DFT results

We ran DFT-r2SCAN on the ordered Cd0.75Zn0.25S(331) surface (P-43m, #215) and found that its surface energy is 0.6 J/m².
When BaPo (Fm-3m) is calculated with DD-r2SCANH with spin-orbit coupling, the excess of the least direct gap over the band gap by DD-r2SCANH is 0.54 eV.
When 2H-WS2 (P63/mmc) is calculated with DFT-HSE06, the calculated band gap is 1.6 eV. Experiment gives WS2 (P63/mmc) a band gap of 1.35 eV (2H, bulk).
When low-temperature covellite (copper(II) sulfide) is calculated with DFT-r2SCAN, the formation energy is -0.3 eV per atom. When CuS (covellite, P63/mmc) is measured, the formation enthalpy is -53.1 kJ/mol (298.15 K).
When ditellurium pentoxide (Te2O5) (P21, #4) is calculated with an optimally tuned hybrid with spin-orbit coupling, the calculated band gap is 3.9 eV.
When tetragonal copper(I) sulfide is calculated with DFT-r2SCAN, the lattice thermal conductivity along a at 300 K by the Boltzmann equation in r2SCAN is 1.19 W/(m K), the lattice thermal conductivity along b at 300 K by the Boltzmann equation in r2SCAN is 1.19 W/(m K), the lattice thermal conductivity along c at 300 K by the Boltzmann equation in r2SCAN is 0.89 W/(m K), the free path beyond which half of the heat is carried at 300 K by the Boltzmann equation in r2SCAN is 12.3 nm, the mean lattice thermal conductivity with one isotope of each element at 300 K by the Boltzmann equation in r2SCAN is 1.10 W/(m K) and the share of the heat-carrying phonons' scattering that is by four-phonon collisions at 300 K by the Boltzmann equation in r2SCAN is 16.8 %. Measurements on Cu2S (phase not stated) find a thermal conductivity of 0.00418 W/(cm K) (293.2 K, electrical conductivity 370 S/cm).
We ran DFT-r2SCAN on CaHf4Se8 (R-3m, #166) and found that its bulk modulus is 41 GPa.
We ran r2SCAN+rVV10 on the Be2CuNi3(110) surface (P4/mmm, #123) (no spin) and found that its work function is 5.0 eV.
When chalcopyrite copper aluminum disulfide (I-42d, #122) is calculated with AMSET without the carriers' screening of phonons (r2SCAN's bands fitted to HSE06's, with spin-orbit coupling), the mobility of holes at 600 K by AMSET is 7 cm²/(V s), the peak power factor with holes at 600 K by AMSET is 13.9 μW/(cm K²), the Seebeck coefficient with 10¹⁹ holes per cm³ at 600 K by AMSET is 502 μV/K, the peak figure of merit with holes at 600 K for an assumed lattice is 0.50, the mobility of holes at 600 K by AMSET along the second-best axis is 6 cm²/(V s) and the rate at which polar phonons scatter holes in the pure crystal at 600 K is 136.6 per ps.
We ran r2SCAN+rVV10 on Cs2LiNbSe4 (Fddd, #70) and found that its formation energy is -1.3 eV per atom.
When stannite CuGaSe4Zn2 is calculated with r2SCAN's bands fitted to HSE06's (with spin-orbit coupling), the band gap of the bands used, in HSE06 with spin-orbit coupling is 1.78 eV.
We ran r2SCAN with spin-orbit coupling on rock-salt yttrium arsenide and found that its inversion energy by r2SCAN (negative if inverted) is 0.54 eV.
We ran DFT-r2SCAN on Sc3Pd5 (Cmcm) and found that its shear modulus is 19 GPa and its Young's modulus is 54 GPa.
We ran Meep, on r2SCAN on SrZn4Ge2 (Cmmm) (gap: HSE06) and found that its mask's difference in best focus between two pitches is 18.3 nm and its contrast of the mask's dense lines is 93.6 %.
When Zn2NiSeO6 (R3) is calculated with r2SCAN+U, the bulk modulus is 180 GPa.
We ran DFT-HSE06 on AlRb6Sb3 (P21/m, #11) and found that its calculated band gap is 0.9 eV.
We ran DFT-PBEsol on Ga2RuY (Pnma, #62) and found that its bulk modulus is 119 GPa.
When La2OSe2 (P21/c, #14) is calculated with r2SCAN+rVV10, the lattice thermal conductivity along a at 300 K by the Boltzmann equation in r2SCAN is 2.27 W/(m K), the lattice thermal conductivity along b at 300 K by the Boltzmann equation in r2SCAN is 2.88 W/(m K), the lattice thermal conductivity along c at 300 K by the Boltzmann equation in r2SCAN is 2.63 W/(m K), the free path beyond which half of the heat is carried at 300 K by the Boltzmann equation in r2SCAN is 33.7 nm, the mean lattice thermal conductivity with one isotope of each element at 300 K by the Boltzmann equation in r2SCAN is 2.59 W/(m K) and the share of the heat-carrying phonons' scattering that is by four-phonon collisions at 300 K by the Boltzmann equation in r2SCAN is 4.6 %.
We ran DFT-HSE06 on Ag2GaInO4 (P-3m1, #164) and found that its calculated band gap is 1.8 eV.
When the GaY2(110) surface (Pnma, #62) is calculated with r2SCAN+rVV10, the surface energy is 1.3 J/m².
When Cr4Si5Zr2 (Ibam, #72) is calculated with DFT-r2SCAN, the bulk modulus is 125 GPa.
When Cu2GeSe2Te (Cmc21, #36) is calculated with r2SCAN+rVV10, the bulk modulus is 66 GPa.
When Al3BC3 (P63/mmc, #194) is calculated with r2SCAN+rVV10, the magnetic moment is 0.0 μB per atom.
When GdPt3 (Pm-3m, #221) is calculated with DFT-r2SCAN, the largest atomic moment is 7.01 μB, the magnetisation is 0.00 T, the size of the spin polarisation at Fermi level is 0.00 % and the lead of parallel spins over the best other order is -5 meV per magnetic atom.